Simulation summary

Ba2CdReO6 (barium cadmium rhenium oxide) [No. 225] by r²SCAN shifted to the HSE06 gap -> refractive index at 589 nm 0.59
hexagonal Co(0001)/cubic BP(111)B interface by r²SCAN+rVV10 -> shortest nearest-neighbor distance across the interface 1.96 Å, interfacial dipole 0.59 eV